Simulation summary

amorphous InGaZnO<sub>4</sub> cooled from the melt at 3 K/ps, O atom (bonded to 1 In, 1 Ga and 1 Zn; 3.11 Å from the defect) at interstitial H (charge +1; as a hydroxyl; nearest metals Zn at 2.4 Å, In at 2.6 Å, In at 2.7 Å, Zn at 2.9 Å and Zn at 3.0 Å) by DFT (r2SCAN) (remark: such values missed their lab check; a learned potential made the glass) → oxygen-17 quadrupolar coupling C_Q 4.09 MHz, η (EFG) 0.82